Computed values

Task: estimate the DFT (LDA) result for Ta2Si2CGe3 (Cmm2) (at 8 GPa).
Answer: longest center-to-vertex distance in the Ge coordination polyhedron 2.892 Å and volume change -7.431 %

Task: estimate the DFT-PBE result for monoclinic NiPtGeSi (P2<sub>1</sub>/m, no. 11) (under uniaxial strain of +3% in the [100] direction).
Answer: longest center-to-vertex distance in the Ge coordination polyhedron 2.626 Å and average Poisson strain -1.077 %

Task: estimate the DFT-PBEsol result for monoclinic GeSiO<sub>4</sub> (P2<sub>1</sub>, no. 4) (biaxial ε<sub>∥</sub> = +1.6%, (001) plane).
Answer: longest center-to-vertex distance in the Ge coordination polyhedron 1.755 Å and strain perpendicular to the (001) plane -0.080 %

Q: What does DFT-PBEsol give for orthorhombic SnGe<sub>9</sub> (Imm2, no. 44) (under uniaxial strain of +1.5% in the [100] direction)?
A: The longest center-to-vertex distance in the Ge coordination polyhedron is 2.631 Å and the average Poisson strain is -0.341 %.

Task: estimate the DFT-PBE result for SnGeO2S2 (Cmmm) (at 4 GPa).
Answer: longest center-to-vertex distance in the Ge coordination polyhedron 1.992 Å and volume change -3.752 %

Q: What does DFT-PBE give for Ca6SiGeO2 (Imm2)?
A: The longest center-to-vertex distance in the Ge coordination polyhedron is 3.645 Å.

Task: estimate the DFT-r2SCAN result for orthorhombic Si<sub>4</sub>GeSn<sub>3</sub> (Cmm2, no. 35).
Answer: longest center-to-vertex distance in the Ge coordination polyhedron 2.634 Å

Q: What does DFT-PBEsol give for monoclinic Zn<sub>2</sub>GeSiN<sub>4</sub> (P2<sub>1</sub>, no. 4) (biaxial ε<sub>∥</sub> = +1.5%, (001) plane)?
A: The longest center-to-vertex distance in the Ge coordination polyhedron is 1.878 Å and the strain perpendicular to the (001) plane is -0.997 %.

Q: What does DFT-r2SCAN give for orthorhombic Ti<sub>9</sub>ZrGe<sub>6</sub> (Amm2, no. 38)?
A: The longest center-to-vertex distance in the Ge coordination polyhedron is 3.105 Å.

Task: estimate the DFT-PBEsol result for monoclinic Ge<sub>2</sub>STe (Cm, no. 8) (under uniaxial strain of -4.5% in the [010] direction).
Answer: longest center-to-vertex distance in the Ge coordination polyhedron 3.091 Å and average Poisson strain 1.629 %

Task: estimate the DFT-PBE result for PtPd3SiGe3 (Pm) (+1% biaxial strain in the (001) plane).
Answer: longest center-to-vertex distance in the Ge coordination polyhedron 3.024 Å and strain perpendicular to the (001) plane -1.056 %

Q: What does DFT-PBE give for GeSi5N8 (Pm) (-1% uniaxial strain along [010])?
A: The longest center-to-vertex distance in the Ge coordination polyhedron is 1.845 Å and the average Poisson strain is 0.181 %.

Task: estimate the DFT-PBEsol result for monoclinic SnZn<sub>2</sub>GeN<sub>4</sub> (Pc, no. 7) (under uniaxial strain of -1% in the [100] direction).
Answer: longest center-to-vertex distance in the Ge coordination polyhedron 1.900 Å and average Poisson strain 0.245 %

Task: estimate the DFT-r2SCAN result for orthorhombic NiIrGeSi (Pmc2<sub>1</sub>, no. 26) (under uniaxial strain of +1.2% in the [001] direction).
Answer: longest center-to-vertex distance in the Ge coordination polyhedron 2.788 Å and average Poisson strain -0.480 %

Task: estimate the DFT-PBE result for monoclinic Ge<sub>3</sub>Si<sub>5</sub> (Pm, no. 6) (under uniaxial strain of -1.6% in the [100] direction).
Answer: longest center-to-vertex distance in the Ge coordination polyhedron 2.485 Å and average Poisson strain 0.291 %

Q: What does DFT-PBEsol give for orthorhombic Ge<sub>5</sub>Si (Imm2, no. 44) (biaxial ε<sub>∥</sub> = -0.5%, (001) plane)?
A: The longest center-to-vertex distance in the Ge coordination polyhedron is 2.457 Å and the strain perpendicular to the (001) plane is 0.388 %.

Task: estimate the PBE+D3(BJ) result for orthorhombic germanium difluoride (GeF<sub>2</sub>) (Pnma, no. 62) (biaxial ε<sub>∥</sub> = +1.5%, (010) plane).
Answer: longest center-to-vertex distance in the Ge coordination polyhedron 1.997 Å and strain perpendicular to the (010) plane -0.507 %

Q: What does DFT-PBEsol give for W3GeSi5 (Fmm2) (at 10 GPa)?
A: The longest center-to-vertex distance in the Ge coordination polyhedron is 2.616 Å and the volume change is -3.995 %.

Q: What does DFT-PBE give for orthorhombic Sn<sub>3</sub>Ge<sub>3</sub>Si<sub>4</sub> (Imm2, no. 44) (biaxial ε<sub>∥</sub> = -0.75%, (001) plane)?
A: The longest center-to-vertex distance in the Ge coordination polyhedron is 2.635 Å and the strain perpendicular to the (001) plane is 0.636 %.

Task: estimate the DFT-PBEsol result for monoclinic Nb<sub>4</sub>Ti<sub>4</sub>Si<sub>5</sub>Ge<sub>3</sub> (Pm, no. 6) (under uniaxial strain of -0.75% in the [100] direction).
Answer: longest center-to-vertex distance in the Ge coordination polyhedron 3.094 Å and average Poisson strain 0.311 %

Q: What does DFT-PBE give for orthorhombic Ge<sub>2</sub>N<sub>2</sub>O (Imm2, no. 44) (under uniaxial strain of -1.5% in the [010] direction)?
A: The longest center-to-vertex distance in the Ge coordination polyhedron is 1.864 Å and the average Poisson strain is 0.273 %.

Task: estimate the DFT (LDA) result for monoclinic AlGeSiO<sub>6</sub> (P2, no. 3) (biaxial ε<sub>∥</sub> = -1.6%, (001) plane).
Answer: longest center-to-vertex distance in the Ge coordination polyhedron 1.743 Å and strain perpendicular to the (001) plane 2.320 %

Q: What does DFT-PBE give for monoclinic Ni<sub>3</sub>Pt<sub>5</sub>Ge<sub>2</sub>Si<sub>6</sub> (Pm, no. 6) (under uniaxial strain of +1.5% in the [100] direction)?
A: The longest center-to-vertex distance in the Ge coordination polyhedron is 2.867 Å and the average Poisson strain is -0.467 %.

Q: What does DFT-PBEsol give for Ge5C3 (Cm) (+1.5% biaxial strain in the (001) plane)?
A: The longest center-to-vertex distance in the Ge coordination polyhedron is 2.408 Å and the strain perpendicular to the (001) plane is -1.139 %.